Within DFT-r2SCAN, CrWCN (P3m1) is found to have a density of states within about 0.2 eV of the Fermi energy of 0.523 states/eV per atom and a Fermi velocity averaged over the Fermi surface of 3.504 10⁵ m/s.